{"formula": "ordered Rb0.5K0.5F", "sg": "R-3m, rhombohedral", "xc": "DFT (r2SCAN)", "me* in the ab plane [m₀]": 0.51, "effective electron mass in the c direction [m₀]": 0.53}
{"formula": "CsSrNdBr6", "sg": "P-31c, trigonal", "xc": "r²SCAN+rVV10", "atomic volume [A^3/atom]": 42.4}
{"formula": "Ca4PS2Cl", "sg": "I4/mmm", "xc": "hybrid DFT (HSE06)", "calculated Eg^dir [eV]": 2.37, "calculated band gap with SOC [eV]": 2.33}
{"formula": "tetragonal Ta", "sg": "P-421m, tetragonal", "xc": "DFT (r2SCAN)", "average Bader volume per Ta atom [Å3]": 18.4}
{"formula": "HfMoMn", "sg": "Imma, orthorhombic", "xc": "DFT (r2SCAN)", "average Bader volume per Hf atom [Å3]": 15.0, "average Bader volume per Mo atom [Å3]": 19.6, "average Bader volume per Mn atom [Å3]": 14.9}
{"formula": "MgHfZr6", "sg": "P4/mmm, tetragonal", "xc": "DFT (r2SCAN)", "imaginary part of the dielectric constant due to interband transitions at 0.5 eV": 84, "imaginary part of the dielectric constant due to interband transitions at 0.75 eV": 62, "imaginary part of the dielectric constant due to interband transitions at 1 eV": 47, "imaginary part of the dielectric constant due to interband transitions at 1.25 eV": 40, "imaginary part of the dielectric constant due to interband transitions at 1.5 eV": 33, "imaginary part of the dielectric constant due to interband transitions at 2 eV": 23}
{"formula": "SrAg2InS4", "sg": "I-42m", "xc": "DFT (r2SCAN)", "volume-normalised absorption cross-section of a small spherical particle in water over 400–700 nm [μm²/μm³]": 6.3, "volume-normalised absorption cross-section of a small spherical particle in water over 700–1350 nm [μm²/μm³]": 7.3}
{"formula": "CaMg5Au6", "sg": "P2/m", "xc": "DFT (r2SCAN)", "elastic constant C11 [GPa]": 136, "elastic constant C12 [GPa]": 70.2, "elastic constant C13 [GPa]": 43.1, "elastic constant C22 [GPa]": 106, "elastic constant C23 [GPa]": 69.0, "elastic constant C33 [GPa]": 131}
{"formula": "S-phase MgCuAl2", "xc": "DFT (r2SCAN)", "elastic constant C11 [GPa]": 154, "elastic constant C12 [GPa]": 34.6, "elastic constant C13 [GPa]": 71.3, "elastic constant C22 [GPa]": 169, "elastic constant C23 [GPa]": 53.2, "elastic constant C33 [GPa]": 144}
{"formula": "ordered Hf0.75Ti0.25O2", "sg": "P-1, triclinic", "xc": "DFT (r2SCAN)", "conduction-band density-of-states effective mass [m₀]": 15, "effective DOS Nc (T = 300 K) [cm^-3]": 1.5e+21, "energy separation between the two lowest conduction bands [eV]": 0.00, "mh [m₀]": 2.8, "mh* (DOS) [m₀]": 4.6, "NV (300 K) [cm^-3]": 2.5e+20}
{"formula": "MnSbS3", "sg": "Pnma", "xc": "r²SCAN+rVV10", "EF-referenced center of mass of the occupied S 3p partial DOS [eV]": -3.57}
{"formula": "La2MgSb2", "sg": "P4/mbm, tetragonal", "xc": "r²SCAN+rVV10", "L*": 72, "colour parameter a*": 3, "b* value": 3, "chroma C*": 4}